r²SCAN run on Re2Be3B (P63/mmc) finished: mass density = 12.14 g/cc, ΔE vs. competing phases = 186 meV atom⁻¹, E_coh = 5.68 eV atom⁻¹, DOS at the Fermi level = 0.33 per eV per atom